Formula	Space group	System	Functional	Result
Zr₅Al₃C	P6₃/mcm	(213̄2) slab	r2SCAN meta-GGA	surface energy 1.94 J/m²
Ag	Pnnm	-	r2SCAN meta-GGA	formation energy 0.02 eV per atom
Al₂OSe₂	P3̄m1	-	G0W0 from r2SCAN (with r2SCAN's spin-orbit coupling added)	calculated least direct gap by G0W0 with spin-orbit coupling 5.33 eV; calculated excess of the least direct gap over the band gap by G0W0 with spin-orbit coupling 0.00 eV
Zn₃BeSi₂O₈	R3	-	r2SCAN, at 300 K with vibrations	volume at 300 K with vibrations by r2SCAN 11.41 Å³ per atom
NaGa₃N₃H	P3m1	(112̄0) slab	r2SCAN meta-GGA	surface energy 1.59 J/m²
Mg3H2O2	R-3m	-	r2SCAN+rVV10	shear modulus 51 GPa; Young's modulus 118 GPa
chalcopyrite CdSnP₂	-	(001) slab	r2SCAN meta-GGA	surface energy 0.72 J/m²
CaAl4O7	C2/c	-	HSE06 hybrid DFT	calculated band gap 5.83 eV